| Formula | Space group | Case | Theory | Remark | Binding energy of interstitial Br to the vacancy (positive if they attract, without zero-point energy) [eV] | Binding energy of interstitial Br to the vacancy (positive if they attract, with zero-point energy from r2SCAN) [eV] |
|---|---|---|---|---|---|---|
| RhSi | Pnma | V_Si–Br complex, Br coordinated by 6 Rh and 4 Si | PBEsol on rescaled r2SCAN geometries | not checked against measurements; the lowest interstitial has a host atom off its site, which may take a high barrier to reach; the small cell strains the interstitial, raising its energy | 5.56 | 5.56 |